Crystal  Symmetry  Theory  E$_{f}$ [eV atom⁻¹]
Ca6CoN5  P63/mcm  r²SCAN  -0.91